formula	space group	system	functional	remark	result
HInK	No. 166	(11$\bar{2}$0) surface, 10.2 Å film	PBEsol	-	film thickness t from the outermost nuclear positions 7.901 Å; shortest interatomic distance d$_{min}$ 1.915 Å
laurionite-type HIOSr	-	(110) surface, 9.2 Å film	HSE06	-	film thickness t from the outermost nuclear positions 10.23 Å; shortest interatomic distance d$_{min}$ 0.957 Å
BiHSrZn	No. 156	(11$\bar{2}$0) surface, 13.5 Å film	HSE06	-	film thickness t from the outermost nuclear positions 13.42 Å; shortest interatomic distance d$_{min}$ 1.630 Å
Na2HOBr	#11	(010) surface, 5.6 Å film	HSE06	-	film thickness t from the outermost nuclear positions 4.878 Å; shortest interatomic distance d$_{min}$ 0.955 Å
Al$_2$H$_2$Sr	No. 164	(11$\bar{2}$0) surface, 13.5 Å film	PBEsol	-	film thickness t from the outermost nuclear positions 11.32 Å; shortest interatomic distance d$_{min}$ 1.719 Å
CaHPZn	No. 166	(11$\bar{2}$0) surface, 9.9 Å film	r²SCAN	-	film thickness t from the outermost nuclear positions 8.209 Å; shortest interatomic distance d$_{min}$ 1.651 Å
rubidium hydrosulfide	No. 160	(11$\bar{2}$0) surface, 12.9 Å film	HSE06	-	film thickness t from the outermost nuclear positions 11.50 Å; shortest interatomic distance d$_{min}$ 1.344 Å
H$_3$NaO$_3$Zn	No. 106	(100) surface, 10.7 Å film	HSE06	-	film thickness t from the outermost nuclear positions 9.709 Å; shortest interatomic distance d$_{min}$ 0.957 Å
AuNi$_2$Zn	No. 59	(100) surface, 8.5 Å film	r²SCAN	doubtful: the cells may differ in a second way, such as a distortion that only some of them made, so their differences needn't come from the stated change	film thickness t from the outermost nuclear positions 6.612 Å
Br$_2$CaH$_2$O$_2$Pb	No. 8	(010) surface, 5.8 Å film	r²SCAN	-	film thickness t from the outermost nuclear positions 7.486 Å; shortest interatomic distance d$_{min}$ 0.961 Å
BrEu$_2$H$_3$	No. 164	(11$\bar{2}$0) surface, 5.9 Å film	PBEsol	-	film thickness t from the outermost nuclear positions 4.159 Å; shortest interatomic distance d$_{min}$ 2.155 Å
CoFeNi$_3$	No. 107	(100) surface, 4.9 Å film	r²SCAN	doubtful: the cells may differ in a second way, such as a distortion that only some of them made, so their differences needn't come from the stated change	film thickness t from the outermost nuclear positions 3.925 Å
BrHSSr	No. 186	(11$\bar{2}$0) surface, 4.7 Å film	r²SCAN	-	film thickness t from the outermost nuclear positions 3.236 Å; shortest interatomic distance d$_{min}$ 1.344 Å
AgCoY$_4$	No. 15	(100) surface, 8.1 Å film	PBEsol	doubtful: the cells may differ in a second way, such as a distortion that only some of them made, so their differences needn't come from the stated change	film thickness t from the outermost nuclear positions 6.406 Å
CaH$_4$Pt	No. 71	(100) surface, 7.7 Å film	HSE06	-	film thickness t from the outermost nuclear positions 6.307 Å; shortest interatomic distance d$_{min}$ 1.633 Å
HLuOSe	No. 11	(100) surface, 10.1 Å film	HSE06	-	film thickness t from the outermost nuclear positions 8.761 Å; shortest interatomic distance d$_{min}$ 0.970 Å
CsH$_2$I	No. 59	(010) surface, 11.1 Å film	r²SCAN	-	film thickness t from the outermost nuclear positions 12.27 Å; shortest interatomic distance d$_{min}$ 0.745 Å
ordered Ta$_{0.25}$Nb$_{0.75}$O$_2$	No. 71	(001) surface, 7.0 Å film	r²SCAN	doubtful: the cell may not be fully relaxed	film thickness t from the outermost nuclear positions 6.914 Å; shortest interatomic distance d$_{min}$ 1.847 Å
calcium nitride hydride	No. 166	(11$\bar{2}$0) surface, 14.1 Å film	HSE06	-	film thickness t from the outermost nuclear positions 12.23 Å; shortest interatomic distance d$_{min}$ 2.255 Å
AgH3NBr	P21/m	(010) surface, 11.8 Å film	HSE06	-	film thickness t from the outermost nuclear positions 11.09 Å; shortest interatomic distance d$_{min}$ 1.012 Å
FrH$_5$Rb$_4$	No. 71	(100) surface, 4.2 Å film	HSE06	-	film thickness t from the outermost nuclear positions 2.328 Å; shortest interatomic distance d$_{min}$ 2.697 Å
HKSe$_3$	No. 2	(100) surface, 6.3 Å film	PBEsol	-	film thickness t from the outermost nuclear positions 4.526 Å; shortest interatomic distance d$_{min}$ 1.525 Å
RbGaSbH	P3m1	(11-20) surface, 4.4 Å film	HSE06	-	film thickness t from the outermost nuclear positions 4.321 Å; shortest interatomic distance d$_{min}$ 1.606 Å
Mg$_4$ScZn$_5$	No. 123	(110) surface, 4.6 Å film	r²SCAN	doubtful: the cells may differ in a second way, such as a distortion that only some of them made, so their differences needn't come from the stated change	film thickness t from the outermost nuclear positions 3.309 Å
Ga$_4$In$_5$Zn	No. 12	(100) surface, 8.4 Å film	r²SCAN	doubtful	film thickness t from the outermost nuclear positions 6.767 Å
barium nitride hydride	No. 164	(11$\bar{2}$0) surface, 3.9 Å film	HSE06	-	film thickness t from the outermost nuclear positions 2.098 Å; shortest interatomic distance d$_{min}$ 2.490 Å
Cs$_2$H$_4$Pt	No. 136	(100) surface, 12.2 Å film	HSE06	-	film thickness t from the outermost nuclear positions 11.29 Å; shortest interatomic distance d$_{min}$ 1.639 Å
AlNSiTi	No. 186	(10$\bar{1}$0) surface, 9.8 Å film	r²SCAN	-	film thickness t from the outermost nuclear positions 10.37 Å
H$_5$NiSr$_2$	No. 107	(100) surface, 7.8 Å film	r²SCAN	-	film thickness t from the outermost nuclear positions 7.160 Å; shortest interatomic distance d$_{min}$ 1.559 Å
β-potassium borohydride	-	(001) surface, 9.8 Å film	HSE06	-	film thickness t from the outermost nuclear positions 8.069 Å; shortest interatomic distance d$_{min}$ 1.224 Å
Pt3AgCu8	C2/m	(001) surface, 12.8 Å film	r²SCAN	doubtful: the cells may differ in a second way, such as a distortion that only some of them made, so their differences needn't come from the stated change	film thickness t from the outermost nuclear positions 11.03 Å; shortest interatomic distance d$_{min}$ 2.508 Å
H$_2$O$_5$V$_2$	No. 12	(100) surface, 11.9 Å film	r²SCAN	-	film thickness t from the outermost nuclear positions 10.49 Å; shortest interatomic distance d$_{min}$ 0.997 Å